[r2SCAN+rVV10] (Mg, Zr)-codoped w-AlN with Mg on 8.33% and Zr on 8.33% of cation sites, (0001) epitaxial film, biaxial strain of +3%, alloy modelled by one Al40Mg4Zr4N48 SQS, spatially uniform P reversal passing through hexagonal BN-like layers: mean anion travel with respect to the cation sublattice = 0.983 angstrom, effective charge per anion over the polarization reversal path = -3.06 e
[r2SCAN+rVV10] Si,Ti-codoped polar orthorhombic ZrO2 (Pca2₁) with 3.12% Si and 3.12% Ti on the cation sites, stress-free, one SQS (Zr30SiTiO64), homogeneous switching, polar layers become spacers and spacers become polar (remark: the polar phase is strongly distorted): mean anion travel with respect to the cation sublattice = 0.363 angstrom, effective charge per anion over the polarization reversal path = -1.97 e